DFT results

| Crystal | Space group | System | Theory | Remark | Result |
|---|---|---|---|---|---|
| monoclinic Nb$_{5}$AsTe$_{2}$ | Cm | short dopant–dopant distance | r2SCAN+SOC | doubtful: it includes the strain energy of another functional's geometry | interaction energy of the pair (negative for attraction) -0.167 eV |
| rhombohedral Al$_{2}$Mo$_{3}$W$_{3}$ | R32 | neutral V$_{Mo}$, relative to the pure elements, supercell of 32 atoms | HSE06 | doubtful: it includes the strain energy of another functional's geometry | defect formation energy 4.0 eV |